RPBE on rescaled r²SCAN geometries predicts that interstitial oxygen (O$_\text{i}$) diffusion in Al1 N2 Ti1 (I4$_{1}$/amd, no. 141) (at rest O takes a site of N and pushes that atom out) (remark: not checked against measurements; by separate channels that join only at a higher energy) has a diffusion barrier in the (001) plane without zero-point correction of 2.16 eV and a ZPE-corrected (001) in-plane migration barrier (ZPE from r2SCAN) of 2.15 eV.